Simulation summary

hexagonal LaRh2Sn (No. 194) by r²SCAN → {0001} Wulff area fraction 3.2 %
CaMg3Cr8F48 (P-1) by r²SCAN+U+rVV10 → calculated VBM–CBM gap 0.83 eV
Gd7LuGa8O24 (Cm) by r²SCAN → modulus of elasticity in shear 91 GPa, Young modulus 236 GPa
ErHf3N4 (Pm-3m) by r²SCAN (remark: 4f levels left out) → calculated VBM–CBM gap 0.00 eV
Ba3In2O6 (Pmc21) by HSE06 → calculated minimum vertical gap between the valence and conduction bands 3.20 eV
cubic Zr2Ir (No. 227) by r²SCAN → incompressibility 145 GPa
Na3Co(CO3)(PO4) (P21/m) by r²SCAN+U → total magnetic moment per atom 0.00 Bohr magnetons per atom
K2WO4 (C2/m) by r²SCAN → ΔHf -2.37 eV/atom [observed: formation enthalpy = -1581 kJ/mol]
murdochite-type Ni6MnO8 (No. 225), (1 1 1) face by r²SCAN+U → surface energy per unit area 2.11 J/m²
monoclinic Ag2HgGeTe2Se2 (No. 5), (1 0 0) face by HSE06, as a correction to r²SCAN+rVV10 → HSE06 depth of the valence band maximum below the vacuum level 5.11 eV, electron affinity χ of the lowest-energy surface calculated with HSE06 4.46 eV
tetragonal AgCuCdSiSe4 (No. 82) by r²SCAN+rVV10 → ΔHf -0.44 eV/atom
SrMg6Si2 (C2/m), interstitial H by r²SCAN → interstitial hydrogen binding energy 0.24 eV, change in cell volume induced by one extra hydrogen atom 2.9 Å³, change in total magnetic moment of the cell on adding one H atom 0.00 Bohr magnetons
Ag2CdGeS4 (Pmn21), (230) surface by r²SCAN+rVV10 (remark: perhaps lowered by a distortion) → surface energy per unit area 0.43 J/m²
orthorhombic Pd5InAl2 (No. 65), (0 1 0) face by r²SCAN → work function φ 4.23 eV
monoclinic Ag2Al2Se3S (No. 5) by HSE06+D3 → ΔHf -0.75 eV/atom
monoclinic Tm2Rh3Ge5 (No. 15), (0 0 1) face by RPBE (remark: on (001), C next to Rh and Tm, O to Ge and Tm) → ΔE‡(CO2* dissociation, RPBE) 0.99 eV, RPBE activation energy for CO2 dissociation from the gas phase 0.663 eV, CO2 dissociation TS energy (RPBE) 0.66 eV
tetragonal LiZr3In4 (No. 123) by r²SCAN+rVV10 → modulus of elasticity in shear 51 GPa, Young modulus 127 GPa
orthorhombic Mg3MnO4 (No. 65) by r²SCAN+U → mass density 4.08 g/cm^3, decomposition energy ΔEd (compound minus competing phases) 21 meV per atom
olivine-type LiCdAsO4 by r²SCAN+rVV10 → mass density 4.99 g/cm^3, decomposition energy ΔEd (compound minus competing phases) -3 meV per atom, atomisation energy per atom 4.20 eV/atom
tetragonal Hf4NiGa (No. 124), (3 1 0) face by r²SCAN → surface energy per unit area 2.04 J/m²
monoclinic Mg3VIn8Sn4As16 (No. 8) by r²SCAN+rVV10 → modulus of elasticity in shear 23 GPa, Young modulus 60 GPa
rhombohedral TlBO3 (No. 167) by r²SCAN → total magnetic moment per atom 0.00 Bohr magnetons per atom
orthorhombic CaO3 (No. 41) by the study of doping limits (r²SCAN, against HSE06's band edges) → p-type doping limit above the VBM -0.75 eV
orthorhombic Sc2Al3 (No. 43), (1 0 1) face by r²SCAN+rVV10 → surface energy per unit area 1.56 J/m²